Calculated properties

Na$_{2}$AsPS$_{4}$ (P1, #1) / DFT-HSE06 (remark: doubtful: it includes the strain energy of another functional's geometry) / energy of mixing from NaAsS2 and NaPS2 in the Cc structure -0.593 meV/atom